DFT results

When an interstitial N2 molecule in amorphous In-Ga-Zn oxide (In:Ga:Zn = 2:1:3) (at a site beside a void where it rests at charge 0 as an N2 molecule, with N bonded to In at 2.60 Å, and N bonded to Zn at 2.42 Å, Fermi level at the conduction band minimum, against N2 gas) is calculated with DD-PBE0 (remark: a learned potential made the glass; not checked against measurements; without dispersion; one site in one model; includes a lasting rearrangement of the glass), the energy of formation for charge state 0 is 2.71 eV.